First-principles data

compound; symmetry; theory; result
KAgS; Pnma; r2SCAN+rVV10 shifted to the HSE06 gap; "refractive index n along [100] at λ = 589 nm 1.95; refractive index for 589 nm light polarised parallel to the b-axis 2.27; refractive index nc at 589 nm 2.06"
(NH4)2PaF7; P21/c; r2SCAN+rVV10 shifted to the HSE06 gap; "direct absorption edge (α = 1 μm⁻¹) 6.40 eV; computed blueshift of the absorption onset from the bandgap 0.09 eV; direct absorption edge (α = 10 μm⁻¹) 6.64 eV; absorption coefficient at 589 nm from direct transitions 0.00 per μm; ideal solar cell efficiency η (thickness L = 0.5 μm, direct absorption) 0.0 %"